DFT results

Task: estimate the r²SCAN result for the (010) face of orthorhombic Lu₃SiSe₂ [Immm].
Answer: work function Φ 2.70 eV

Task: estimate the r²SCAN result for the (010) face of monoclinic Zr₉S₂ [P2₁/c].
Answer: work function Φ 3.38 eV

Task: estimate the r²SCAN result for the (100) surface of Bi3Pt3O11 [Pn-3].
Answer: work function Φ 5.25 eV

Q: What does r²SCAN give for the (0001) face of hexagonal Ti₅Sn₃ [P6₃/mcm]?
A: The work function Φ is 3.56 eV.

Q: What does r²SCAN give for the (112̄1) face of hexagonal LuMn₃B₂ [P6/mmm]?
A: The work function Φ is 3.90 eV.

Q: What does r²SCAN give for the (210) surface of SrRhO3 [Pnma]?
A: The work function Φ is 4.80 eV.

Q: What does r2SCAN+rVV10 give for the (001) face of tetragonal Nd₂Bi [I4/mmm]?
A: The work function Φ is 2.63 eV.

Q: What does r²SCAN give for the (100) surface of NbWTc2 [Fm-3m]?
A: The work function Φ is 3.51 eV.

Task: estimate the r²SCAN result for the (21-31) surface of LaSi2 [P6/mmm].
Answer: work function Φ 3.58 eV

Task: estimate the r²SCAN result for the (20-1) surface of Sr2CaGe2N2 [P21/m].
Answer: work function Φ 2.87 eV

Q: What does PBEsol give for the (110) surface of Mo2TcGe [P42/mmc]?
A: The work function Φ is 4.54 eV.

Q: What does r²SCAN give for the (201) surface of U2V2C3 [C2/m]?
A: The work function Φ is 3.67 eV.